Calculated properties

α-quartz silica, Hg at the Si position, charge -1, spin 1/2, about C2 symmetry, nucleus: Hg with 4 O at 1.98 to 2.20 Å, part of the defect and with the most spin
functional: PBEsol on HSE06 geometries
remark: the isotropic part lacks core polarization
A_iso(¹⁹⁹Hg): 1065 MHz
anisotropic ¹⁹⁹Hg hyperfine constant b (A∥ = a + 2b): 89.0 MHz